DD-RSH-CAM gives the point defect O_Sb in cubic Al4Sb3As (No. 215) (alloy with ordered site occupancies) a distance from the O atom to its nearest neighbour, Al (charge +1) of 1.91 Å, a displacement of the O atom from the lattice site (charge +1) of 0.66 Å, a distance from the O atom to its nearest neighbour, Al (charge -1) of 1.72 Å and a displacement of the O atom from the lattice site (charge -1) of 1.18 Å.